Calculated properties

According to r2SCAN+SOC, a neutral Sr antisite on the La site (site 1 of 2) in Sr$_{3}$La$_{3}$Si$_{4}$ (C2) (pure-element reservoirs, 30-atom supercell) (remark: doubtful: it includes the strain energy of another functional's geometry) has a formation energy of 0.78 eV.
At the mBEEF level, a neutral N vacancy defect (site 4 of 4) in Sc$_{2}$InN$_{3}$ (Pmmm) (pure-element reservoirs, 48-atom supercell) (remark: doubtful: it includes the strain energy of another functional's geometry) shows a formation energy of 4.40 eV.
At the HSE06 level, neutral interstitial N in LaRh$_{2}$PtB (P4/mmm) (pure-element reservoirs, 30-atom supercell) (remark: doubtful: it includes the strain energy of another functional's geometry) shows a formation energy of 1.52 eV.
According to PET-OMat-S (machine-learned potential), a neutral In antisite on the Al site in Li$_{2}$InAlSe$_{4}$ (I$\bar{4}$2m) (pure-element reservoirs, 40-atom supercell) has a formation energy of 0.88 eV.
According to mBEEF, a neutral Bi vacancy defect (site 1 of 2) in BaBi$_{4}$O$_{6}$Cl$_{2}$ (I4/mmm) (pure-element reservoirs, 26-atom supercell) (remark: doubtful: it includes the strain energy of another functional's geometry) has a formation energy of 4.36 eV.
According to rMS-RPBEl, a neutral Ni vacancy in MgYNiCu (F-43m) (32-atom cell, from the pure elements) (remark: doubtful: it includes the strain energy of another functional's geometry) has a formation energy of 0.39 eV.
At the PBEsol+D3(BJ) level, a neutral Hg antisite on the Te site in Hg$_{4}$S$_{2}$SeTe (Pmm2) (pure-element reservoirs, 32-atom supercell) (remark: doubtful: it includes the strain energy of another functional's geometry) shows a formation energy of 1.64 eV.
According to r2SCAN+D3(BJ)-ATM+SOC, a neutral Sr vacancy defect (site 5 of 7) in ordered Ba$_{0.0625}$Sr$_{0.9375}$ (P4/mmm) (in the strontium-rich limit, using a cell of 32 atoms) (remark: doubtful: it includes the strain energy of another functional's geometry) has a formation energy of 1.24 eV.
At the r2SCAN+D3(BJ) level, neutral interstitial H in Cs$_{2}$ZrO$_{3}$ (cesium zirconate) (Cmcm) (pure-element reservoirs, 36-atom supercell) (remark: doubtful) shows a formation energy of 2.33 eV.
At the HSE06 level, a neutral Ga antisite on the vanadium site in VMo$_{3}$Ga$_{2}$C$_{2}$ (P3m1) (pure-element reservoirs, 32-atom supercell) (remark: doubtful: it includes the strain energy of another functional's geometry) shows a formation energy of 2.92 eV.
At the PBEsol level, a neutral Ta vacancy (site 2 of 3) in Ta3WMo8 (P1) (24-atom cell, from the pure elements) shows a formation energy of 4.26 eV.
At the PBEsol level, a neutral La vacancy defect in La$_{2}$Ni$_{3}$AuAs$_{4}$ (P$\bar{4}$m2) (pure-element reservoirs, 30-atom supercell) shows a formation energy of 4.33 eV.
At the BEEF-vdW level, a neutral Si antisite on the Cr site in LaCr$_{2}$Si$_{2}$C (P4/mmm) (pure-element reservoirs, 24-atom supercell) (remark: doubtful: it includes the strain energy of another functional's geometry) shows a formation energy of 1.86 eV.
At the vdW-DF2 level, a neutral Ge antisite on the Sb site in Sr$_{5}$Ge$_{2}$Sb (Fmmm) (pure-element reservoirs, 32-atom supercell) (remark: doubtful: it includes the strain energy of another functional's geometry) shows a formation energy of 1.09 eV.
At the MACE-MPA-0 (machine-learned potential) level, a neutral Sc vacancy defect in Heusler ScNi$_{2}$Ga (pure-element reservoirs, 32-atom supercell) shows a formation energy of 2.58 eV.
At the HSE06 level, a neutral Y vacancy defect (next to 2 Ge, 1 S and 3 Se) in Y$_{6}$Ge$_{2}$Se$_{3}$S (P$\bar{1}$) (pure-element reservoirs, 36-atom supercell) (remark: doubtful: it includes the strain energy of another functional's geometry) shows a formation energy of 3.13 eV.
At the r2SCAN+D3(BJ) level, a neutral Hf vacancy defect (next to 2 S, 2 Se and 2 Te) in Hf$_{4}$SSe$_{6}$Te (Cm) (pure-element reservoirs, 36-atom supercell) shows a formation energy of 6.63 eV.
At the PBEsol level, a neutral In antisite on the Ca site in Ba$_{4}$CaInAl$_{5}$ (P$\bar{6}$m2) (pure-element reservoirs, 44-atom supercell) shows a formation energy of 0.46 eV.
According to WC, a neutral Ge vacancy defect in Cs$_{2}$GeSe$_{4}$ (P$\bar{1}$) (pure-element reservoirs, 28-atom supercell) (remark: doubtful: it includes the strain energy of another functional's geometry) has a formation energy of 1.89 eV.
At the optPBE-vdW level, a neutral Mn vacancy in MnCr2Se4 (P-1) (28-atom cell, from the pure elements) (remark: doubtful: it includes the strain energy of another functional's geometry) shows a formation energy of 0.23 eV.
At the vdW-DF3-opt2 level, a neutral Sc self-interstitial in Sc$_{8}$Se (P$\bar{6}$2m) (in the selenium-rich limit, using a cell of 27 atoms) (remark: doubtful: it includes the strain energy of another functional's geometry) shows a formation energy of 2.71 eV.
At the PBEsol level, a neutral B vacancy defect in RaB$_{2}$PbO$_{6}$ (R$\bar{3}$) (pure-element reservoirs, 30-atom supercell) shows a formation energy of 10.05 eV.
At the PBEsol level, a neutral O vacancy defect (4-fold site) in LaAuO$_{3}$ (P2$_{1}$/m) (pure-element reservoirs, 30-atom supercell) shows a formation energy of 2.60 eV.
According to SG4, a neutral Te interstitial in CdZnSeTe (I212121) (32-atom cell, from the pure elements) has a formation energy of 1.78 eV.